DFT results

GW (G0W0@PBEsol) run on 2H-YCuO2 finished: theoretical band gap = 3.79 eV [lab value: YCuO2 (phase not stated): optical gap = 3.5 eV]
TASK run on barium calcium arsenide BaCaAs2 in P-6m2, hexagonal, (11-20) face, film thickness 11.8 Å finished: theoretical band gap = 0.33 eV
DFT-HSE06 run on cesium potassium lithium antimonide Cs3KLi2Sb2 in Pm, monoclinic finished: theoretical band gap = 1.41 eV
DFT-HSE06 run on As2 Cd1 Co1 Mg1 O8 in P1, triclinic finished: theoretical band gap = 3.22 eV